Simulation summary

PtCuCaGe2 (space group #119), sodium-for-calcium substitution, 1 in 5 / r2SCAN+D3(BJ)-ATM / energy of substitution 1.74 eV
A15 Nb3Ge / HISS (remark: doubtful: the average over energy may be far from the value at the Fermi level itself, and can even change the other way) / electronic DOS in a window of about ±0.4 eV centered on the Fermi energy 0.880 states/eV per atom
TiRuIrAl (space group F-43m) / TASK / calculated band gap 0.46 eV
ordered In0.5Ga0.5Se0.875Te0.125 (space group #1), cadmium-for-indium substitution (site 1 of 4), 1 in 8 / rVV10 / energy of substitution 0.62 eV
KPtF6 (space group R-3m), Sr substituting for K, 25% Sr / DFT-LDA / electronic DOS in a window of about ±0.4 eV centered on the Fermi energy 0.860 states/eV per atom
SrCaInN (space group Cmcm), Pb substituting for Ca, 1 in 8 / r2SCAN+SOC / electronic DOS in a window of about ±0.4 eV centered on the Fermi energy 0.294 states/eV per atom
Na3Sr3AsPSb (space group P-6) / r²SCAN / mean atomic volume 27.9 Å3/atom
InRuLa (space group #189) / GGA-PBEsol (remark: without LO-TO splitting) / highest phonon wavenumber at q = 0 (without LO–TO splitting) 178 cm-1
delafossite CuInO2 (space group R-3m), S substituting for O, 1 in 14 / GGA-PBEsol / energy of substitution 2.28 eV
Ba2MgZn3Al4 (space group P-4m2), neutral Zn vacancy (4-fold site), 30-atom cell / r²SCAN / mean outward NN displacement Δr around the defect 0.232 Å / maximum change in position of a host atom 0.258 Å
Al2CS (space group #122), (110) surface plane, 5.3 Å film / r2SCAN+D3(BJ) / calculated lowest direct band-gap energy E_dir 1.259 eV
ZnPd3Sc4 (space group #123), neutral vacant palladium site (next to 5 Pd, 8 Sc and 1 Zn), 32-atom cell / r²SCAN / mean outward NN displacement Δr around the defect -0.019 Å / maximum change in position of a host atom 0.072 Å